Computed values

Task: estimate the DFT-r2SCAN result for Ba6RuAu [R-3].
Answer: d ln M/d ln V -0.87 and incompressibility K 12.6 GPa

Task: estimate the DFT-r2SCAN result for TaV2Fe3 [P4/mmm].
Answer: d ln M/d ln V 2.76 and incompressibility K 141 GPa